| compound | space group | system | theory | remark | result |
|---|---|---|---|---|---|
| monoclinic Ga2O3 | - | W_{Ga} defect, charge 0, spin 3/2, on the Ga site with 6 O at a mean 2.00 Å, about Cs symmetry, nucleus: Ga with 4 O at 1.83 to 1.87 Å, 3.43 Å from the atom with the most spin, mean of 2 alike | HSE06 hybrid DFT | - | ⁶⁹Ga quadrupole coupling constant 15.2 MHz; η_EFG 0.64; Voronoi spin population of the atom 0.004 electrons; site-projected net spin of s character (PAW sphere) 0.002 electrons; l = 1 component of the spin population in the atom's PAW sphere 0.002 electrons |
| wurtzite GaN | P63mc | As on N's site next to Sc on Ga's site, charge +2, spin 1, about Cs symmetry, nucleus: Ga with 3 N at 1.89 to 1.91 Å and 1 As at 2.39 Å, 2.39 Å from the atom with the most spin | PBEsol on HSE06 geometries | - | ⁶⁹Ga quadrupole coupling constant 40.1 MHz; Voronoi spin population of the atom 0.053 electrons |
| GaInO4Zn | P2/m | (Li_{Zn} + Zn_{Ga}) complex, Ga and Zn ordered in rows, charge +1, spin 3/2, about C1 symmetry, nucleus: Ga with 5 O at 1.87 to 2.14 Å, 1.91 Å from the atom with the most spin | DD-PBE0 on HSE06 geometries | the sign means little, as η is near 1 | ⁶⁹Ga quadrupole coupling constant -13.5 MHz |